Calculated properties

Task: estimate the r²SCAN result for orthorhombic K₂Cu₃F₁₁ (Immm, No. 71).
Answer: volume per atom 13.4 Å³/atom

Q: What does r²SCAN give for rhombohedral La₃Mn₂Fe₃O₁₂ (R3, No. 146)?
A: The volume per atom is 11.5 Å³/atom.

Q: What does PBE give for tetragonal KSrSb (P4/nmm, No. 129)?
A: The volume per atom is 44.7 Å³/atom.

Task: estimate the r²SCAN result for hexagonal Hf₂ZrTi₆ (P6/mmm, No. 191).
Answer: volume per atom 19.0 Å³/atom

Task: estimate the r²SCAN result for FeAl(PO4)2 (C2).
Answer: volume per atom 15.1 Å³/atom

Q: What does r²SCAN+rVV10 give for tetragonal Cs₂TiI₄Br₂ (I4/mmm, No. 139)?
A: The volume per atom is 38.9 Å³/atom.

Task: estimate the r²SCAN result for NaPaN2 (I41/amd) (no spin).
Answer: volume per atom 14.9 Å³/atom

Q: What does PBE give for cubic LiB₆ (Fm3̄m, No. 225)?
A: The volume per atom is 7.8 Å³/atom.

Q: What does r²SCAN give for NaPrFe2O5 (P212121)?
A: The volume per atom is 12.8 Å³/atom.

Q: What does r²SCAN+rVV10 give for rhombohedral K₅AgP₂ (R3̄m, No. 166)?
A: The volume per atom is 29.7 Å³/atom.

Task: estimate the r²SCAN result for Mn2Fe2Cu (P4/mmm).
Answer: volume per atom 12.7 Å³/atom

Q: What does r²SCAN give for cubic LaCu₇O₁₂ (Im3̄, No. 204)?
A: The volume per atom is 9.7 Å³/atom.